Simulation summary

Ce4AuN4Br3 (Amm2)
functional: r2SCAN meta-GGA
heat of formation: -1.73 eV per atom

SrEuO(BO3) (Pnma)
functional: r2SCAN meta-GGA
net spin moment: 0.86 μB/atom

Y6SiS4 (Cmcm)
functional: r2SCAN meta-GGA
Y 4d contribution to N(EF) in states per eV per Y atom: 0.85
Si 3p contribution to N(EF) in states per eV per Si atom: 0.12
S 3p contribution to N(EF) in states per eV per S atom: 0.076

NbNi2P2 (P-3m1)
functional: r2SCAN meta-GGA
cell volume per atom: 13.5 Å³ per atom